DFT results

## hexagonal MgCuP(10-10) surface (P-62m), film thickness 10.9 Å
r²SCAN results
mean distance to the nearest neighbour: 2.427 Å
distance between the film's outermost nuclei: 9.720 Å
shortest distance between two atoms: 2.327 Å

## tetragonal CrNi4(110) surface (I4/m), film thickness 11.7 Å
r²SCAN results
mean distance to the nearest neighbour: 2.401 Å
distance between the film's outermost nuclei: 10.72 Å
shortest distance between two atoms: 2.365 Å

## tetragonal HfIr8(100) surface (I4/mmm), film thickness 8.2 Å
r²SCAN results
mean distance to the nearest neighbour: 2.638 Å
distance between the film's outermost nuclei: 6.711 Å
shortest distance between two atoms: 2.563 Å

## hexagonal LaPtPdIn(11-20) surface (P-6m2), film thickness 4.6 Å
r²SCAN results
mean distance to the nearest neighbour: 2.764 Å
distance between the film's outermost nuclei: 2.464 Å
shortest distance between two atoms: 2.722 Å

## orthorhombic Ba3MgGe2(010) surface (Ibam), film thickness 7.7 Å
r²SCAN results
mean distance to the nearest neighbour: 3.074 Å
distance between the film's outermost nuclei: 5.367 Å
shortest distance between two atoms: 2.882 Å

## HfTi2O, (100)-cut slab, thickness t ≈ 9 Å (ordered-cell indices), Ge substitution at the outermost Ti sites
GGA-PBEsol results
mean distance to the nearest neighbour: 2.137 Å
height between the outermost atoms: 7.241 Å
distance from a replaced site to the nearest atom of the rest of the film: 2.308 Å

## tetragonal VWPd4(110) surface (P4/mmm), film thickness 7.7 Å
r²SCAN results
mean distance to the nearest neighbour: 2.565 Å
distance between the film's outermost nuclei: 5.983 Å
shortest distance between two atoms: 2.440 Å

## monoclinic CoPt2Ni4(100) surface (C2/m), film thickness 8.4 Å
GGA-PBEsol results
mean distance to the nearest neighbour: 2.466 Å
distance between the film's outermost nuclei: 7.646 Å
shortest distance between two atoms: 2.438 Å

## Y3Pt (Pnma), (001) surface, 9.7 Å film
r²SCAN results
mean distance to the nearest neighbour: 2.781 Å
distance between the film's outermost nuclei: 7.859 Å
shortest distance between two atoms: 2.725 Å

## Y2PtTe, (11-20)-cut slab, thickness t ≈ 12 Å (ordered-cell indices), Pd substitution at the outermost Pt sites
GGA-PBEsol results
mean distance to the nearest neighbour: 2.830 Å
height between the outermost atoms: 10.72 Å
distance from a replaced site to the nearest atom of the rest of the film: 2.769 Å

## trigonal La3In2Ge(10-10) surface (P-3m1), film thickness 9.3 Å
r²SCAN results
mean distance to the nearest neighbour: 3.142 Å
distance between the film's outermost nuclei: 7.710 Å
shortest distance between two atoms: 3.064 Å

## rhombohedral SrPdGa2(11-20) surface (R-3m), film thickness 10.8 Å
GGA-PBEsol results
mean distance to the nearest neighbour: 2.692 Å
distance between the film's outermost nuclei: 8.874 Å
shortest distance between two atoms: 2.487 Å

## Sc3FeC4 (Immm), (100) surface, 5.0 Å film
r²SCAN results
mean distance to the nearest neighbour: 1.822 Å
distance between the film's outermost nuclei: 3.385 Å
shortest distance between two atoms: 1.342 Å

## LuAgSn, (10-10)-cut slab, around 8 angstroms thick, outermost silver swapped out for copper
GGA-PBEsol results
mean distance to the nearest neighbour: 2.718 Å
height between the outermost atoms: 6.758 Å
distance from a replaced site to the nearest atom of the rest of the film: 2.551 Å

## tetragonal HfNi2Si2(100) surface (P4/nmm), film thickness 3.7 Å
r²SCAN results
mean distance to the nearest neighbour: 2.339 Å
distance between the film's outermost nuclei: 2.269 Å
shortest distance between two atoms: 2.236 Å

## monoclinic Ni3AgSn2Sb(010) surface (Cm), film thickness 4.1 Å
r²SCAN results
mean distance to the nearest neighbour: 2.501 Å
distance between the film's outermost nuclei: 2.965 Å
shortest distance between two atoms: 2.447 Å

## trigonal ZnB2C8N8 (P-3m1), 2D sheet, 1-layer-thick film
HSE06+D3 results
mean distance to the nearest neighbour: 1.246 Å
height between the outermost atoms: 9.955 Å
lattice constant a: 7.436 Å

## CaAl2O4 (P21/m), (010) surface, 5.7 Å film
HSE06 results
mean distance to the nearest neighbour: 1.924 Å
distance between the film's outermost nuclei: 3.930 Å
shortest distance between two atoms: 1.804 Å

## rhombohedral AgTlO2(11-20) surface (R-3m), film thickness 8.6 Å
r²SCAN results
mean distance to the nearest neighbour: 2.093 Å
distance between the film's outermost nuclei: 6.836 Å
shortest distance between two atoms: 2.051 Å

## RhNbSe2Te2 (Pm), sheet, 2 layers
r²SCAN+D3(BJ) results
mean distance to the nearest neighbour: 2.577 Å
height between the outermost atoms: 10.15 Å
mean spacing of the layers: 6.499 Å

## CaNi2In2 (I4/mmm), (100) surface, 4.3 Å film
r²SCAN results
mean distance to the nearest neighbour: 2.505 Å
distance between the film's outermost nuclei: 2.444 Å
shortest distance between two atoms: 2.229 Å

## PtCu2Al (F-43m), (110) surface, 6.3 Å film
r²SCAN results
mean distance to the nearest neighbour: 2.525 Å
distance between the film's outermost nuclei: 4.262 Å
shortest distance between two atoms: 2.488 Å

## ordered Zr0.5Ti0.5Pd, (110)-cut slab, thickness t ≈ 13 Å (ordered-cell indices), Pt substitution at the outermost Pd sites
GGA-PBEsol results
mean distance to the nearest neighbour: 2.671 Å
height between the outermost atoms: 11.12 Å
distance from a replaced site to the nearest atom of the rest of the film: 2.502 Å

## tetragonal TiW2Mn(100) surface (P4/nmm), film thickness 6.5 Å
r²SCAN results
remark: doubtful
mean distance to the nearest neighbour: 2.555 Å
distance between the film's outermost nuclei: 4.485 Å
shortest distance between two atoms: 2.424 Å

## Cu5Al2Si (I4/mmm), (100) surface, 3.8 Å film
r²SCAN results
mean distance to the nearest neighbour: 2.439 Å
distance between the film's outermost nuclei: 2.106 Å
shortest distance between two atoms: 2.382 Å

## trigonal Ti6Al2O(10-10) surface (P-3m1), film thickness 9.9 Å
r²SCAN results
mean distance to the nearest neighbour: 2.246 Å
distance between the film's outermost nuclei: 8.495 Å
shortest distance between two atoms: 2.035 Å

## monoclinic VMo2(010) surface (P21/m), film thickness 10.9 Å
r²SCAN results
mean distance to the nearest neighbour: 2.595 Å
distance between the film's outermost nuclei: 8.675 Å
shortest distance between two atoms: 2.547 Å

## NbCuSn (Pnma), (010) surface, 3.9 Å film
r²SCAN results
mean distance to the nearest neighbour: 2.543 Å
distance between the film's outermost nuclei: 2.615 Å
shortest distance between two atoms: 2.530 Å

## hexagonal GeC(11-20) surface (P-6m2), film thickness 4.8 Å
r²SCAN results
mean distance to the nearest neighbour: 1.764 Å
distance between the film's outermost nuclei: 3.205 Å
shortest distance between two atoms: 1.335 Å

## orthorhombic CaNiIn4(110) surface (Cmcm), film thickness 12.7 Å
r²SCAN results
mean distance to the nearest neighbour: 2.753 Å
distance between the film's outermost nuclei: 11.94 Å
shortest distance between two atoms: 2.548 Å

## GdPtSi, (110)-cut slab, around 7 angstroms thick, outermost platinum swapped out for nickel
GGA-PBEsol results
mean distance to the nearest neighbour: 2.493 Å
height between the outermost atoms: 5.559 Å
distance from a replaced site to the nearest atom of the rest of the film: 2.204 Å

## BaIrNiAs2 (I-4m2), (100) surface, 8.0 Å film
r²SCAN results
mean distance to the nearest neighbour: 2.533 Å
distance between the film's outermost nuclei: 7.235 Å
shortest distance between two atoms: 2.294 Å